Computed values

Calculations on a neutral Al vacancy in Mg2RhAl4Ge2 [C2/m] (36-atom cell) with DFT (PBEsol) yield a DOS within ~0.4 eV of E$_F$ of 0.221 states/eV per atom. With HSE06 hybrid DFT, we obtain for V$_\text{Ru}$ (q = 0) (site 2 of 4) in Al$_3$PtRu$_4$Ti$_2$ [R3m, #160] (30-atom cell) a DOS within ~0.4 eV of E$_F$ of 0.270 states/eV per atom. Calculations on BiIn$_{10}$Au$_4$ [P$\bar{1}$, #2] with HSE06 hybrid DFT yield a DOS within ~0.4 eV of E$_F$ of 0.318 states/eV per atom. Calculations on H$_\text{i}$ (q = 0) in Mg$_5$Sr [P6/mmm, #191] (72-atom cell) with r2SCAN meta-GGA yield a DOS within ~0.4 eV of E$_F$ of 0.526 states/eV per atom. Calculations on Mo$_\text{Ta}$ (site 3 of 3) in NbTa$_3$VC$_5$ [R3m, #160] (11.1% Mo) with r2SCAN-L yield a DOS within ~0.4 eV of E$_F$ of 0.416 states/eV per atom. With SCAN+rVV10, we obtain for IrGe4 [P3121] a DOS within ~0.4 eV of E$_F$ of 0.218 states/eV per atom. Calculations on V$_\text{Mo}$ (q = 0) (site 1 of 4) in Mo$_7$Ta [P4/mmm, #123] (32-atom cell) with DFT (PBEsol) yield a DOS within ~0.4 eV of E$_F$ of 0.640 states/eV per atom. With r2SCAN-L, we obtain for Vac$_\text{O}$ (q = 0) (next to 2 Cr and 4 Mg) in CrVMg$_6$O$_8$ [P4/mmm, #123] (32-atom cell) a DOS within ~0.4 eV of E$_F$ of 0.059 states/eV per atom, a degree of spin polarisation around E$_F$ of 75.12 %, a M$_{tot}$ per cell of 2 μ_B and a maximum site-projected spin moment of 3.649 μ_B. Calculations on Y2Pd5Si2 [P4/mmm] with HSE12s yield a DOS within ~0.4 eV of E$_F$ of 0.261 states/eV per atom. With HSE06 hybrid DFT, we obtain for Mn$_\text{Mo}$ in Mo$_2$Ti [Fd$\bar{3}$m, #227] (1 in 16) a DOS within ~0.4 eV of E$_F$ of 0.433 states/eV per atom. Calculations on Ge substituting for Si (site 1 of 3) in Sr4GaSi3 [Pmm2] (1 in 12) with r2SCAN meta-GGA yield a DOS within ~0.4 eV of E$_F$ of 0.325 states/eV per atom. Calculations on V$_\text{Au}$ (q = 0) (next to 6 Ag, 3 Au and 3 Sn) in Sn$_2$Ag$_4$Au$_3$ [C2/m, #12] (36-atom cell) with vdW-DF-C09 yield a DOS within ~0.4 eV of E$_F$ of 0.313 states/eV per atom. Calculations on Mn$_6$HfGe$_6$ [P6/mmm, #191] with r2SCAN meta-GGA yield a DOS within ~0.4 eV of E$_F$ of 0.357 states/eV per atom, a degree of spin polarisation around E$_F$ of 0.09 % and a maximum site-projected spin moment of 2.463 μ_B. Calculations on Cd substituting for Zn (14-fold site) in LaPd4Zn8 [C2/m] (1 in 16) with TM yield a DOS within ~0.4 eV of E$_F$ of 0.467 states/eV per atom. Calculations on Co$_3$Fe$_5$B$_4$ [Cm, #8] with BEEF-vdW yield a DOS within ~0.4 eV of E$_F$ of 0.774 states/eV per atom, a degree of spin polarisation around E$_F$ of -32.55 % and a maximum site-projected spin moment of 2.236 μ_B. With SOGGA, we obtain for V$_\text{Fe}$ (q = 0) (site 2 of 4) in Fe$_{13}$Si$_3$ [Pm$\bar{3}$m, #221] (32-atom cell) a DOS within ~0.4 eV of E$_F$ of 0.964 states/eV per atom, a degree of spin polarisation around E$_F$ of 0.89 %, a M$_{tot}$ per cell of 47.16 μ_B and a maximum site-projected spin moment of 2.359 μ_B. Calculations on AuAl [Pnma] with BEEF-vdW (remark: doubtful: it relaxed to a cell whose proportions differ from the given one's by over 8%) yield a DOS within ~0.4 eV of E$_F$ of 0.258 states/eV per atom. Calculations on a neutral B vacancy in La2Ir5B4 [Fmmm] (33-atom cell) with r2SCAN meta-GGA yield a DOS within ~0.4 eV of E$_F$ of 0.203 states/eV per atom. Calculations on Ir$_\text{Pt}$ in In$_3$Pt$_2$Ca$_3$ [P31m, #157] (1 in 6) with BLYP yield a DOS within ~0.4 eV of E$_F$ of 0.555 states/eV per atom. With BEEF-vdW, we obtain for a neutral Ga interstitial in Ga6Al2N5P3 [Cm] (32-atom cell) a DOS within ~0.4 eV of E$_F$ of 0.119 states/eV per atom. Calculations on P substituting for Ge (site 4 of 12) in SnGe3 [Cm] (1 in 36) with HSE06 hybrid DFT yield a DOS within ~0.4 eV of E$_F$ of 0.089 states/eV per atom. With r2SCAN+SOC, we obtain for W$_\text{Sc}$ (site 2 of 2) in Sc$_4$C$_2$Bi [R$\bar{3}$m, #166] (6.25% W) a DOS within ~0.4 eV of E$_F$ of 0.588 states/eV per atom. With DFT (PBEsol), we obtain for C$_\text{i}$ (q = 0) in Au$_3$Ni [P4/mmm, #123] (32-atom cell) (remark: doubtful: the average over energy may be far from the value at the Fermi level itself, and can even change the other way) a DOS within ~0.4 eV of E$_F$ of 0.559 states/eV per atom. Calculations on MoTaS$_3$Te [Imm2, #44] with vdW-DF2 yield a DOS within ~0.4 eV of E$_F$ of 0.334 states/eV per atom.